{"formula": "amorphous-phase Zr2Al2O7", "case": "reaction Zr-O + H2O → Zr-OH + H-O of one molecule with one Zr-O bond, avg. over 3 typical bond sites", "xc": "rev-vdW-DF2 on r²SCAN+rVV10 geometries", "remark": "the same calculation in r2SCAN+rVV10 missed its lab check on reaction energies; a learned potential made the glass; the search is unsure in glasses with a metal; many such bonds gave no path; at some sites the attacked bond doesn't fully break", "energy of reaction from the separated gas molecule and glass, negative when energetically favored [eV]": 1.66}
{"formula": "reaction Cu(P(CH3)3)(Cp)* + O* → Cu(cyclo[CCHCHCHCH])(P(CH3)3)* + OH* on Cu(111)", "xc": "r²SCAN+rVV10//rev-vdW-DF2", "remark": "this method puts whole depositions too far uphill", "reaction energy for separately adsorbed reactants and products [eV]": -1.26}
{"formula": "bare W(110) surface", "case": "reaction [C2H5O]* + HfCp2Me2 → Me* + [C2H5O]Hf(C5H5)2Me (HfCp2Me2 = bis(cyclopentadienyl)dimethylhafnium) at a full inhibitor layer of ethanol (bound by EtOH → C2H5O* + ½ H2; 6.7 per nm²), slab cell with a surface area of 1.48 nm²", "xc": "rev-vdW-DF2//r²SCAN+rVV10", "remark": "not checked against measurements; the separated products may be too high", "overall reaction energy, separated reactants to separated products [eV]": 0.45}
{"formula": "MoBr4(ads) → MoBr3(ads) + Br(ads) on tetragonal MoSi2(110) (Mo/Si termination)", "xc": "optB88-vdW//rev-vdW-DF2", "remark": "this method puts whole depositions too far uphill", "reaction energy for separately adsorbed reactants and products [eV]": 0.32}
{"formula": "bare Ru(0001) surface", "case": "reaction Mo(NtBu)2(NMe2)2 → Mo(NtBu)(NMe2)2* + NtBu* (Mo(NtBu)2(NMe2)2 = bis(tert-butylimido)bis(dimethylamido)molybdenum), slab cell with a surface area of 1.57 nm²", "xc": "rev-vdW-DF2//r²SCAN+rVV10", "remark": "not checked against measurements; other bonds change too", "energy of the adsorbed products relative to the separated reactants [eV]": -4.68}
{"formula": "SiClOC(CH3)(CHC(CH3)(O))* → SiOC(CH3)(CHC(CH3)(O))* + Cl* on Si-terminated CoSi2(111)", "xc": "RPBE//rev-vdW-DF2", "remark": "not checked against measurements", "reaction energy for separately adsorbed reactants and products [eV]": -0.12}
{"formula": "bare Mo(110) surface", "case": "reaction Ru(EtCp)(dmpd) → C14H19Ru* + H* (by C-H scission; Ru(EtCp)(dmpd) = (2,4-dimethylpentadienyl)(ethylcyclopentadienyl)ruthenium), slab cell with a surface area of 1.12 nm²", "xc": "optB88-vdW//r²SCAN+rVV10", "remark": "not checked against measurements", "energy of the adsorbed products relative to the separated reactants [eV]": -3.75}
{"formula": "Cu native-oxide surrogate, Cu2O(100) with 5.6 bridging OH per square nanometer", "case": "reaction Mo(C6H6)2 → C12H11Mo* + H* (by C-H scission), slab cell with a surface area of 1.43 nm²", "xc": "HSE06-D3(BJ)//r²SCAN+rVV10", "remark": "not checked against measurements; a structure isn't fully relaxed", "ΔE_rxn (separated reactants → adsorbed products, surface annealed) [eV]": -1.07}
{"formula": "bare Ir(111) surface", "case": "reaction RuO4 → RuO3* + O*, slab cell with a surface area of 1.02 nm²", "xc": "RPBE//r²SCAN+rVV10", "remark": "not checked against measurements", "energy of the adsorbed products relative to the separated reactants [eV]": -1.26}
{"formula": "*NCH2CHN → *NCHCHN + *H on the Al/Ni-terminated NiAl(110) facet", "xc": "optB88-vdW//rev-vdW-DF2", "remark": "not checked against measurements", "reaction energy for separately adsorbed reactants and products [eV]": -0.06}
{"formula": "the reaction Ta((CH3)3CN)(N(CH3)2)3* → Ta((CH3)3CN)(N(CH3)2)2* + N(CH3)2* on N-terminated ε-TaN(10-11)", "xc": "rev-vdW-DF2", "remark": "this method puts whole depositions too far uphill", "reaction energy for separately adsorbed reactants and products [eV]": -1.96}
{"formula": "CCCCC* → CCCC* + C* on Ni/Si-terminated NiSi(111)", "xc": "optB88-vdW//rev-vdW-DF2", "remark": "not checked against measurements; the surface itself rearranges", "reaction energy for separately adsorbed reactants and products [eV]": -0.05}
{"formula": "dissociation of adsorbed CH2CNHC into adsorbed CH2CNC and H on Co(0001)", "xc": "r²SCAN+rVV10//rev-vdW-DF2", "remark": "not checked against measurements", "reaction energy for separately adsorbed reactants and products [eV]": 0.00}
{"formula": "surface reaction Al(CH3CH(CH3)O)(CH3)(ads) → Al(CH3)(ads) + CH3CH(CH3)O(ads) on the Al termination of Al3Ti(110)", "xc": "rev-vdW-DF2", "remark": "this method puts whole depositions too far uphill", "reaction energy for separately adsorbed reactants and products [eV]": 0.38}
{"formula": "bare C54-TiSi2(001) slab", "case": "reaction butanal → C4H7O* + H* (by C-H scission), slab cell with a surface area of 1.57 nm²", "xc": "r²SCAN+rVV10", "remark": "not checked against measurements; other bonds change too; the slab has a lower form", "ΔE_rxn (separated reactants → adsorbed products, surface annealed) [eV]": -2.13}
{"formula": "the reaction cyclo[CCH(O)CHCHCHCH]* + O* → cyclo[CCCH(O)CHCHCH]* + OH* on Rh(211)", "xc": "optB88-vdW//rev-vdW-DF2", "remark": "not checked against measurements", "reaction energy for separately adsorbed reactants and products [eV]": -0.17}
{"formula": "amorphous TiO2 with 4.1 OH per 100 Å² of surface", "case": "reaction [C4H9S]* + HfCl4 → Cl* + [C4H9S]HfCl3 at a full inhibitor layer of butanethiol (bound by BuSH + OH* → C4H9S* + H2O; 2.7 per nm²), slab cell with a surface area of 1.46 nm²", "xc": "ωB97M-V//r²SCAN+rVV10", "remark": "not checked against measurements; one patch of a glass that a learned potential made", "overall reaction energy, separated reactants to separated products [eV]": 0.57}
{"formula": "*SiICH3 → *SiCH3 + *I on t-WSi2(112) (tetragonal phase, Si-terminated)", "xc": "rev-vdW-DF2", "remark": "not checked against measurements", "reaction energy for separately adsorbed reactants and products [eV]": -0.28}
{"formula": "methylated amorphous SiO2 as a model for SiOCH, with 2.8 Si–CH3 nm⁻² and 1.4 OH nm⁻²", "case": "reaction O-H* + Ru(EtCp)2 → O-Ru(EtCp)* + EtCpH (Ru(EtCp)2 = bis(ethylcyclopentadienyl)ruthenium), slab cell with a surface area of 1.45 nm²", "xc": "HSE06-D3(BJ)//r²SCAN+rVV10", "remark": "not checked against measurements; one patch of a glass that a learned potential made; the slab may have a lower form", "energy of the adsorbed products relative to the separated reactants [eV]": 0.39, "overall reaction energy, separated reactants to separated products [eV]": 1.96, "E_des of the gaseous product [eV]": 1.57}
{"formula": "elementary step SiClF2* → SiClF* + F* on the Ru/Si-terminated (110) surface of RuSi in the CsCl structure type", "xc": "optB88-vdW//rev-vdW-DF2", "remark": "not checked against measurements", "reaction energy for separately adsorbed reactants and products [eV]": 0.69}
{"formula": "pristine TiN(100)", "case": "reaction OctSH → C8H17S* + H* (by S-H scission, on the surface's metal atoms; OctSH = 1-octanethiol), slab cell with a surface area of 1.78 nm²", "xc": "optB88-vdW//r²SCAN+rVV10", "remark": "not checked against measurements", "ΔE_rxn (separated reactants → adsorbed products, surface annealed) [eV]": -1.85}
{"formula": "formation of Mo(NH2)* and HN(CH3)2* from Mo(HN(CH3)2)(NH2)* on the Mo/N-terminated (001) facet of β-phase Mo2N", "xc": "RPBE//rev-vdW-DF2", "remark": "this method puts whole depositions too far uphill", "reaction energy for separately adsorbed reactants and products [eV]": 0.40}
{"formula": "OH-covered bixbyite In2O3(111), bridging OH site density 3.4 per nm²", "case": "reaction O-H* + O-ZnEt* → (O)2Zn* + C2H6 (later ligand exchange; following O-H* + ZnEt2 → O-ZnEt* + C2H6; the grafted Zn is bonded to one O and one OH of the surface), lateral cell area of 1.78 nm²", "xc": "HSE06-D3(BJ)//r²SCAN+rVV10", "remark": "not checked against measurements", "ΔE_rxn (separated products, best site found) [eV]": 1.27}
{"formula": "amorphous InGaZnO4 with 6.9 OH per nm²", "case": "reaction [C4H9S]* + HfCl4 → Cl* + [C4H9S]HfCl3 at a full inhibitor layer of butanethiol (bound by BuSH + OH* → C4H9S* + H2O; 5.2 per nm²), less one molecule per cell,, 1.16 nm² cell", "xc": "rev-vdW-DF2//r²SCAN+rVV10", "remark": "not checked against measurements; in the adsorbed product the ligand only bridges to the surface; one patch of a glass that a learned potential made; the slab has a lower form", "energy of the adsorbed products relative to the separated reactants [eV]": -0.53}